r2SCAN+rVV10 gives the band of the O-H stretch of hydrogen-bonded OH bonded to Si (the highest in wavenumber of 3 such; one mode per cell) at the reacting site after the step O-H* + Si(nPr)(OMe)3 → O-Si(nPr)(OMe)2* + MeOH on α-cristobalite SiO2(101) with 4.9 single silanols per nm² (1.6 nm² cell) (remark: not checked against measurements; the product may have lower forms) an integrated IR absorption intensity per cell, polarised along the surface normal of 11 km/mol.
PBEsol gives the band of the Ge-H stretch of GeH bonded to three Si (one mode per cell) at the reacting site before the step I* + H* → HI(g) (at facing atoms of two dimer rows (Si-I and Ge-H)) on otherwise H-covered Si(001)-2×1 (2.4 nm² cell) (remark: not checked against measurements; rough, from few k-points) an absolute IR intensity A per cell (E ∥ surface, both directions summed) of 38 km/mol.